Formula & Symmetry & Case & Functional & Remark & Complex binding energy for ($\mathrm{La_{Hf}}$–$\mathrm{Li_{i}}$)[−2] formed from $\mathrm{La_{Hf}}$[−1] + $\mathrm{Li_{i}}$[−1] (energy released on pairing) [eV] \\
\hline
monoclinic HfO$_{2}$ & P2$_{1}$/c & $\mathrm{La_{Hf}}$–$\mathrm{Li_{i}}$ & PBE0 & some electrons of La_Hf–Li_i(-2) may be the host's own; some electrons of Li_i(-1) may be the host's own & 0.02 \\